First-principles data

magnesium zinc oxide Mg5ZnO6 (P31m) by r2SCAN => mixing energy relative to ZnO and MgO in the P63mc structure -2.870 meV/atom